DFT results

HfCu2P2 (P-3m1) by r2SCAN + Boltzmann transport with electron-phonon scattering (remark: this method missed its lab check on Hall coefficients for a constant mean free path) → ordinary weak-field Hall coefficient at 295 K (negative if electron-like) (field along a) -3.10 ×10⁻¹⁰ m³/C, ordinary weak-field Hall coefficient at 295 K (negative if electron-like) (field along c) 24.9 ×10⁻¹⁰ m³/C, ordinary weak-field Hall coefficient at 295 K (negative if electron-like) (averaged over directions) 6.24 ×10⁻¹⁰ m³/C, phonon-limited Hall mobility at 295 K (from the means over directions) 25 cm²/(V s)
Br⁻ + NbOBr dissociation channel of isolated NbOBr$_{2}$⁻ by ωB97M-V//ωB97X-D3(BJ) (remark: not checked against measurements) → dissociation energy at 0 K 3.16 eV